crystal & symmetry & system & lab value & theory & remark & result \\
\hline
InB6N4As3 & Imm2 & -0.8% biaxial strain in the (010) plane & - & GFN1-xTB (tight binding) & - & electronic density of states near the Fermi level (within about 0.4 eV) 0.072 states/eV per atom \\
Zr4Ti4CuAg3 & Cm & +1.5% biaxial strain in the (010) plane & - & DFT-PBEsol & - & cell volume per atom 18 Å³ per atom \\
Cr2AlC & R3m & - & - & PBEsol+SOC & - & electronic density of states near the Fermi level (within about 0.2 eV) 0.857 states/eV per atom \\
Rh2CoBi & I4/mmm & - & - & vdW-DF2 & - & electronic density of states near the Fermi level (within about 0.2 eV) 0.458 states/eV per atom; average Fermi velocity 4.273 10⁵ m/s; spin polarization around the Fermi energy 7.17 %; largest atomic spin magnetic moment 1.560 μB; magnetocrystalline anisotropy energy (positive for an easy axis) 0.100 meV atom⁻¹; MAE density (easy axis if positive) 1.068 MJ/m³ \\
PdAu4 & Immm & - & - & DFT-r2SCAN & - & electronic density of states near the Fermi level (within about 0.2 eV) 0.284 states/eV per atom; Hill shear modulus 21.12 GPa; Hill-averaged Young's modulus 60.66 GPa; Poisson's ratio (Voigt–Reuss–Hill average) 0.436; longitudinal acoustic velocity (polycrystalline average) 3.265 km s⁻¹; shear sound speed (polycrystalline) 1.099 km s⁻¹ \\
Ta5WCo4 & P4/mmm & - & - & DFT-HSE06 & - & computed Eg 0.0 eV \\
HfZr2S3Te3 & Cm & -1.2% biaxial strain in the (001) plane & - & rev-vdW-DF2 & - & cell volume per atom 26 Å³ per atom \\
B2NSb & - & sheet & - & PBE0@PBE & - & computed minimum direct energy gap 1.544 eV \\
GeS2 & P6_3/mmc & - & GeS2 (phase not stated): formation enthalpy -125.4 kJ/mol, or -0.4332 eV/atom (298 K) & HSE06+D3(BJ) & doubtful: it includes the strain energy of another functional's geometry & ΔHf 0.0 eV atom⁻¹ \\
GeO2 & C2/m & -0.5% uniaxial strain along [001] & - & DFT-HSE06 & - & electron band mass 0.50 m_0 \\
Ta2CoIrGe2 & Pmc21 & +1.2% biaxial strain in the (100) plane & - & DFT-PBEsol & - & ΔE vs. the undeformed cell 4.160 meV atom⁻¹; avg. in-plane stress (+ = tension) 3.875 GPa \\
Rh3IrAl4 & P4/mmm & at 2.5 GPa & - & LAK & - & cell volume per atom 13 Å³ per atom \\
TaNb9 & P4/mmm & +2% biaxial strain in the (001) plane & - & rMS-RPBEl & - & computed Eg 0.0 eV \\
UPdZn4 & F-43m & - & - & PBEsol+SOC & - & net magnetization 0.4 μB/atom \\
Lu2Se3 & R-3m & - & - & HSE06+D3(BJ) & - & strong optical absorption onset E_onset at 10 μm⁻¹ 3.372 eV; reflectivity at 589 nm 20.59 %; n at 589 nm 2.662; extinction coefficient at 589 nm 0.000; n at 193 nm 2.130; extinction coefficient at 193 nm 1.651 \\
Cs2GaH4F & P4/mmm & on the lattice of Cs2AlH4F & - & DFT-PBEsol & - & median energy of optical excitations 7.533 eV \\